DFT results

| formula | system | theory | remark | thermodynamic charge-state transition energy (+2/+1) measured from the valence band top of 4H-SiC [eV] | thermodynamic charge-state transition energy (+1/0) measured from the valence band top of 4H-SiC [eV] | thermodynamic charge-state transition energy (0/-1) measured from the valence band top of 4H-SiC [eV] |
|---|---|---|---|---|---|---|
| V_Si near the SiO$_{2}$/4H-SiC(1$\bar{1}$00) interface | 4H-SiC, 1.0 Å in from interface 1, bonding 3 C + 1 O | r²SCAN | one site in one model; the defect moves or rebonds away from this site; includes a wider rearrangement of the stack; the same calculation in HSE06 missed its lab check | 0.66 | 1.15 | 1.81 |